First-principles data

compound  symmetry  case  method  calculated band gap [eV]  lab value
RuMoGe  #187  -  DFT-PBEsol  0.00  -
RhTa  #123  -  TM  0.00  RhTa (phase not stated): band gap 0 eV (a metal, no gap)
Mo4Au3O12  Im-3  +2% biaxial strain in the (001) plane  DFT-HSE06  0.00  -
Be2MgS3  #9  -  DFT-HSE06  4.11  -
Mo3Nb2Ta  #139  I4/mmm ordered phase, 67% dissimilar pairs  DFT-HSE06  0.00  -
Cu2Rh3  #166  -  DFT-HSE06  0.00  -
C8H26Al2N4  #2  pressurized to 1.5 GPa  revM06  6.79  -
LaKTe4  #125  -  LDA+U  0.28  -
Sc8AsP3Sb4  I4/mmm  -  HSE03  0.00  -
Mo6BaKSe6  #174  -  r²SCAN+SOC  0.00  -
PbCaRb2Br6  #225  -  B3LYP  5.00  -
SrPd5Ga2  Immm  -  DFT-HSE06  0.00  -
PtSnNbS6  #156  -  rev-vdW-DF2  0.00  -
CuLi3Cl4  #160  -  DFT-HSE06  3.65  -
W8Ta2Hf  #12  -  HSEsol  0.00  -
Ni5MoSi6  #99  -  HSE12s+SOC  0.00  -
Ag4Y4Se3STe4  #6  under +1.8% shear between [001] and [010]  DFT-PBEsol  1.44  -
HgLi2SiS3Se  #8  Cm ordered phase, 50% dissimilar pairs  SCAN0  3.95  -
Pd4CoNi4  I4/mmm  -  HSE12s  0.00  -
VZr2HfN4  #8  -  DFT-HSE06  0.00  -
GaRu2LuC  #63  -  DFT-HSE06  0.00  -
Al3Cd4MgBa2  #115  -  DFT-r2SCAN  0.00  -
Bi2MgO6  #162  -  r²SCAN+rVV10  0.75  Bi2MgO6 (trirutile, P42/mnm): band gap 1.61 eV
AlLiO2  #194  pressurized to 12 GPa  DFT (LDA)  4.33  -